Computed values

* tetragonal TiCrAl6 [P4/mmm], (001) slab, top layer CrAl, then 2 Al and, on the other side, top layer 2 Al, then TiAl: DFT-r2SCAN surface energy averaged over both terminations 1.75 J m-2, average isotropic surface stress (positive = tensile) -0.6 N/m